formula  space group  theory  electronic density of states near the Fermi level (within about 0.4 eV) [states/eV per atom]  highest Γ-point phonon frequency of the simulation cell [1/cm]
Zr<sub>4</sub>Nb<sub>4</sub>Al<sub>3</sub>Ga  Amm2  r²SCAN  0.774  333.5